Calculated properties

r2SCAN+U predicts that CoTe6O13 (space group P-1) has a Co RMS displacement per axis at 0 K of 0.043 Å, a Te RMS displacement per axis at 0 K of 0.035 Å and an O RMS displacement per axis at 0 K of 0.062 Å.